Calculated properties

Calculations on cyclo[C(CH2)CHCHCHCH](ads) on Rh(211) with rev-vdW-DF2 (remark: this method missed its lab check) yield an adsorption energy E_ads (negative = bound) of -3.72 eV and a ΔE_form (ref. CH4(g) and H2(g)) of 4.12 eV. Calculations on the reaction H(surface) + 1/2 F2(g) → F(surface) + 1/2 H2(g) on Si0.5Ge0.5(100)-(2×1), with one H on each dimer atom, after replacing 1.6 H per nm² by F (1.23 nm² cell) with RPBE//r2SCAN+rVV10 (remark: r2SCAN+rVV10 missed its lab check on metals; one random arrangement of the alloy) yield an average reaction energy from zero to this coverage of -3.56 eV. With r²SCAN, we obtain for Ti on Al's site in GaAl7N8 (Cm) (an ordered alloy, on the 4b site with 4 N neighbours at a mean 1.89 Å) a QTAIM charge of the Ti atom with the defect in the +1 charge state of 2.06 e, a QTAIM charge of the Ti atom with the defect in the 0 charge state of 1.79 e and a QTAIM charge of the Ti atom with the defect in the -1 charge state of 1.45 e. Calculations on the interface between bcc Mo(110) and C40-type TaSi2(0001) (listed from the bottom up, matched at 11:4 surface cells, strained by up to 2.2%, each crystal's close-packed rows turned from the last one's by 11°) with r²SCAN (remark: an idealized interface) yield an interlayer separation at the Mo/TaSi2 interface, Mo underneath of 2.29 angstrom, a shortest Mo-Si distance between the lower Mo and the upper TaSi2 of 2.46 angstrom and a shortest Mo-Ta distance between the lower Mo and the upper TaSi2 of 2.66 angstrom. Calculations on the reaction [C6H6N]* + Zr(NMe2)4 → NMe2* + [C6H6N]Zr(NMe2)3* (Zr(NMe2)4 = tetrakis(dimethylamido)zirconium) at a full inhibitor layer of aniline (bound by aniline → C6H6N* + ½ H2; 4.5 per nm²), less one molecule per cell, on bare TiN(100) (1.78 nm² cell) with r2SCAN+rVV10 (remark: an unconfirmed saddle) yield a Bader charge of the reacting Ti atom at the transition state of 1.91 e and a Bader charge of the reacting Zr atom at the transition state of 2.33 e. Calculations on a H interstitial defect in monoclinic arsenic triselenide (P2_1/c) with HSE (remark: a lower state may be missing) yield a (+1/-1) thermodynamic transition level above the valence band edge of 1.14 eV and a (+1/-1) thermodynamic transition level below the conduction band edge of 0.91 eV. Calculations on a 4-atom In cluster on bare NiSi(010), in the setting Pnma, whose b is the shortest axis (lowest flat-lying form) with r2SCAN+rVV10 (remark: the thin slab distorts; the surface is metastable, as it has a lower form) yield a smallest In-In separation within the cluster of 3.32 angstrom, a min. distance to a surface nickel atom of 2.58 angstrom, a total Bader charge of the cluster of 1.44 e, a cluster net spin magnetic moment from Hirshfeld analysis of 0.0 μ_B and an E_adh, frozen free-cluster reference (positive = bound) of 9.63 eV. With ωB97M-V//ωB97X-D3(BJ), we obtain for Ge(GeH3)Cl3⁺ → Ge(GeH3)Cl2⁺ + Cl (gas phase) (remark: not checked against measurements) a dissociation energy at 0 K of 1.49 eV. With transition-state theory on optB88-vdW//r2SCAN+rVV10 (no better than guessing on published processes), we obtain for the initial uptake of tricarbonyl(trimethylenemethane)ruthenium after the inhibitor acetic acid (100 Pa; a full layer wherever it stays) on clean Ru(0001) vs. amorphous HfO2 with 6.7 OH/nm² (precursor at 10 Pa) (remark: r2SCAN+rVV10 missed its lab check on sticking probabilities; first steps on ideal surfaces, not a film's selectivity; one patch of a glass that a learned potential made; this approach missed its lab check on selectivity; uptake on HfO2 may be too high; uptake on Ru(0001) is rough) an orders of magnitude by which uptake on Ru(0001) is faster than on HfO2 at 150 °C of -8.2, an orders of magnitude by which uptake on Ru(0001) is faster than on HfO2 at 250 °C of -6.8 and an orders of magnitude by which uptake on Ru(0001) is faster than on HfO2 at 350 °C of -5.8. Calculations on a C–F defect pair (C_O–F_O) in HZO (Pc) (polar orthorhombic phase, Hf and Zr in alternate (001) planes, charge -3, on the O site with 2 Hf at 2.12 to 2.24 Å and 2 Zr at 2.15 to 2.26 Å and the O site with 2 Hf at 2.04 to 2.13 Å and 1 Zr at 2.17 Å, atom: Hf with 5 O at 2.08 to 2.28 Å, 1 C at 2.11 Å and 1 F at 2.43 Å, 2.1 Å from the defect) with r²SCAN yield a ground-state q_Bader(Hf) of 2.49 e and a Δq_Bader(Hf) relative to the pristine bulk of -0.17 e. With PBEsol on r2SCAN+rVV10 geometries, we obtain for an unsupported 8-cation-layer (001) slab cleaved from ferroelectric o-ZrO2 (Pca21) (polar axis c, with 1 × (OH⁻ added on the positive face and H⁺ added on the negative face) per 27 Å² cell) (remark: not checked against measurements; rough, as the bare film leaves this phase) a formation energy per pair of surface charges from the clean film and H2O (negative when energetically favoured) of -1.059 eV. With LDA on rescaled PBEsol geometries, we obtain for the densely packed, square-faceted A step on the (111) facet of nickel disilicide (fluorite structure, unreconstructed, terrace ending in a whole Si-Ni-Si layer, one layer high, from the vicinal (113) surface with terraces 5.5 Å wide, third lowest-energy edge termination in PBEsol at midway chemical potentials, whose least coordinated atom is Ni with 4 neighbours, with 1 fewer Si atom per period than the crystal and its terraces would have) (remark: such dipoles came out smaller than the few measured ones) a step-edge dipole p_step per unit cell along the step (positive if the work function drops) of 0.020 D. Calculations on HF adsorbed on hydroxylated α-Al2O3(0001), with 5.1 terminal OH and 5.1 bridging OH per nm² (coverage 0.73 per nm², intact) with r2SCAN+rVV10 (remark: at best metastable, as a reacted form is lower in r2SCAN+rVV10) yield an energy cost of deforming the surface to its adsorbed geometry of 0.18 eV, a molecular deformation energy on adsorption of 0.18 eV, an interaction energy between the deformed adsorbate and the deformed surface of -1.28 eV, a nonlocal vdW term of the adsorption energy of -0.10 eV, an adsorption-induced change in zero-point energy of 0.07 eV and an ω_max of the adsorbate (harmonic) of 2439 cm^-1. Calculations on V_O with 2 added F near the a-HfO2/a-InGaZn4O7 interface (1.8 Å into the amorphous HfO2 from interface 1) with HSE (remark: one site in one model; the defect moves or rebonds away from this site; a lower structure may be missing; not checked against measurements) yield a total detachment energy of 2 F to free atoms, Fermi level at the valence band edge of amorphous InGaZn4O7 of 3.07 eV, a binding energy of 2 F relative to free atoms (positive = bound), with the Fermi level at midgap of amorphous InGaZn4O7 of 5.54 eV and a binding energy against dissociation into 2 free F atoms (positive = bound), at E_F = E_C of amorphous InGaZn4O7 of 8.01 eV. Calculations on a Zn atom (bonded to 4 O; 3.98 Å from the defect) at an O vacancy holding one H (charge +1; as H on metal; the missing O was bonded to 1 In, 1 Ga and 2 Zn; nearest metals Zn at 2.0 Å, Zn at 2.0 Å, Ga at 2.2 Å, In at 2.9 Å and Zn at 3.1 Å) in amorphous In-Ga-Zn oxide (In:Ga:Zn = 2:1:2) with r²SCAN (remark: not checked against measurements; a learned potential made the glass; includes a lasting rearrangement of the glass; without the cell's charged background, about 0.2 eV higher per unit of positive charge; with the core hole its sign may differ) yield a Zn 1s binding energy shift without final-state effects, relative to the Zn average in the defect-free film of -0.30 eV and an initial-state Zn 1s core-level binding energy shift relative to the same atom in the defect-free structure of -0.15 eV. Calculations on (Al, Nb) co-doped SrHfO3 perovskite (1 Al and 1 Nb on Hf sites per 8 f.u.) (lowest arrangement found, stress-free, space group P-1, pseudocubic axes a ≤ b ≤ c) with r2SCAN+rVV10 (remark: not checked against measurements) yield a length of lattice vector a of 4.027 angstrom, a unit cell parameter b of 4.028 angstrom, a c-axis lattice constant of 4.038 angstrom, a volume per formula unit of 65.50 Å3, a mean angle subtended at a shared anion by adjacent octahedral cations of 162.1 ° and a maximum deviation of the cell angles from 90° of 0.1 °. With r2SCAN with half a core hole, we obtain for an O atom (neighbours Ga at 1.87 Å (which has 4 O), In at 2.11 Å (5 O), In at 2.22 Å (5 O)) in amorphous In-Ga-Zn oxide (In:Ga:Zn = 10:1:1) (defect-free, quenched sample 1, 1 eV broadening, energy scale calibrated to ZnO's measured peak) (remark: not checked against measurements; a learned potential made the glass) an O K-edge XAS peak cross-section (1st of 3 peaks) of 0.95 Mb, an O K-edge XAS intensity at the top of peak 2 of 3 (as a cross section) of 1.17 Mb and an O K-edge XANES intensity at the top of peak 3 of 3 (as a cross section) of 0.61 Mb. Calculations on MoOF4* + H* -> MoOF3* + HF* on Mo (110) with harmonic transition-state theory on RPBE//rev-vdW-DF2 (remark: the saddle is only one stage's, and another may be higher; DFT didn't follow the whole path) yield a log10(k_f/s⁻¹) at 200 °C, per site at unit coverages of -3.0, a log10(k_f/s⁻¹) at 300 °C, per site at unit coverages of -0.2, a log10(k_f/s⁻¹) at 400 °C, per site at unit coverages of 1.8 and a log10 of the reverse rate constant in s⁻¹ at 300 °C, per site at unit coverages of 4.1. Calculations on the Σ9 (221)[1-10] symmetric tilt grain boundary in CsCl-type RhAl with GGA-PBEsol (remark: not checked against measurements) yield a work of separation per unit area of 3.36 J/m². Calculations on the transition state of the gas-phase protolysis Rh(CH2CHCHCH2)Cp + HCOOH → Rh(CH2CHCHCH2)(HCOO) + CpH (singlet path) with ωB97X-D3(BJ) yield a Rh···C separation in the bond undergoing cleavage of 2.31 angstrom, a Rh–C Mayer BO (bond being broken) of 0.82, a H···O separation in the bond undergoing cleavage of 1.25 angstrom, a H–O Mayer BO (bond being broken) of 0.43, a bond-forming Rh···O distance of 2.13 angstrom and a Mayer bond order (MBO) of the Rh–O bond being formed of 0.33. Calculations on the band of the antisymmetric Si-C stretch of CH3 bonded to Si (mixed with the rock of CH3 bonded to Si; symmetric Si-N stretch of NH bonded to two Si; the higher in wavenumber of 2 such; one mode per cell) at the reacting site after the step N-H* + SiMe3(NMe2) → N-SiMe3* + HNMe2 on α-cristobalite SiO2(101) slab bearing 4.9 NH2 per square nanometer of surface (1.6 nm² cell) with GGA-PBEsol (remark: not checked against measurements; one of several forms of this termination; the product may have lower forms) yield an out-of-plane IR intensity per cell of 0.1 km/mol. With r2SCAN+rVV10, we obtain for Ce-alloyed polar Pca2₁ HfO2 with Ce on 6.25% of cation sites ((001) film at +2% biaxial strain, one quasi-random Hf30Ce2O64 cell, uniform polarization reversal with oxygen crossing the cation planes, through Pbcm) (remark: not checked against measurements) an energy barrier to polarisation reversal, ΔE_b of 168.6 meV per formula unit, a ΔE between final and initial polarization states, E_final − E_initial, with dopants kept on their original sites of -0.1 meV per formula unit and a switched charge density along c divided by two (P_s) of 71.8 μC/cm². Calculations on Hf-doped wurtzite GaN with Hf on 18.8% of cation sites and charge-compensating vacancies on 6.25% of cation sites (stress-free, one quasi-random Ga36Hf9N48 cell, lowest unconstrained path found for polarization reversal in 48 formula units) with HSE06 on r2SCAN+rVV10 geometries (remark: not checked against measurements) yield an energy barrier to polarisation reversal, ΔE_b of 59.7 meV per formula unit. Calculations on polar orthorhombic (Pca21) ZrO2 with Si on 6.25% of the cation sites ((111) film at +1% biaxial strain, one quasi-random Zr30Si2O64 cell, uniform polarization reversal through the tetragonal structure) with HSE06 on r2SCAN+rVV10 geometries (remark: the polar phase is strongly distorted) yield a calculated band-gap energy (at the transition state) of 5.61 eV. With HSE06-D3(BJ)//r2SCAN+rVV10, we obtain for the reaction NH2* + H* → NH3(g) (recombinative desorption) at an adatom and the nearest rest atom (N-H and Al-NH2) on otherwise H-covered AlN(0001)-2×2 with N adatoms (1.00 nm² cell) (remark: its k-points omit Γ, so the gap may be too wide) a lowest unoccupied eigenvalue of the final-state slab (E_vac = 0, any gas-phase product removed) of -2.48 eV. With rev-vdW-DF2, we obtain for CH2C(a) → CH2(a) + C(a), TaSi2(10-12), Si termination a length of the breaking C-C bond at the TS of 2.20 angstrom, an abs(ν_imag) at the TS, rigid slab of 189 cm^-1, a net charge on the adsorbate at the saddle point (Bader partitioning) of -2.36 e and a ZPVE correction to the forward barrier height of -0.07 eV. Calculations on HF-induced splitting of Si(GeH3)3-GeH3 (SiGe model cluster) at its Si–Ge bond under aqueous conditions (3 further explicit waters, etchant at 1 mol/L, associative path) with r2SCAN-D4/SMD//B3LYP-D4 (remark: this method missed its lab check; rough, as its top isn't a saddle; ωB97M-V's barriers for Ge and SiGe are far above those from measured etch rates) yield a ΔG‡(25 °C, largest rise from reactants or any earlier minimum) of 125.3 kJ/mol and a base-10 logarithm of the per-bond Eyring rate in s⁻¹ at 25 °C and an etchant concentration of 1 mol L⁻¹ of -9.2. With HSE06 on r2SCAN geometries, we obtain for bismuth-doped SiGe (F-43m) with a dopant concentration of 8.7×10²⁰ atoms/cm³ (3.7% of the silicon replaced) (ordered alloy, periodic array of neutral dopants, at the undoped r2SCAN lattice, no spin-orbit coupling) (remark: not checked against measurements) an E_c(L) − E_CBM in the undoped host of 0.430 eV and a L-valley energy relative to the conduction band edge (doped minus undoped) of 0.001 eV. With CCSD(T)//PBE0-D3(BJ), we obtain for the gas-phase reaction GaCl2(NEt2) → GaCl2(NHEt) + C2H4 (remark: not checked against measurements) a reaction enthalpy at 298 K of 74.3 kJ/mol. Calculations on CF3⁻ formation from GeH2(CF3) by gas-phase DEA with loss of neutral GeH2 with B2GP-PLYP-D3(BJ)//ωB97X-D3(BJ) (remark: not checked against measurements) yield a thermochemical threshold at 0 K of 0.43 eV. Calculations on a Zn atom (bonded to 5 O at 1.96 to 2.19 Å) in a-InGaZnO (In:Ga:Zn = 1:2:1) (defect-free, quenched sample 2) with HSE06 on r2SCAN geometries (remark: such values missed their lab check; a learned potential made the glass) yield a nuclear quadrupole coupling constant C_Q of ⁶⁷Zn of -23.9 MHz. Calculations on the first transition state in the aqueous cleavage of the Si-O bond of SiF3-OB(OH)3⁻ (a cluster model of borosilicate glass) by HF with H3O⁺ (3 further explicit waters, etchant at 1 mol/L, its parts already together, associative path; at this point: Si-F forms and H transfer) with ωB97M-V/SMD//B3LYP-D4 yield a bond order (Wiberg) of the Si–O linkage to the departing fragment of 0.82, a charge of the central Si in Knizia's intrinsic atomic orbital scheme of 2.09 e, an IAO charge on the leaving O of -0.89 e and a Wiberg index of the developing Si···F bond of 0.14.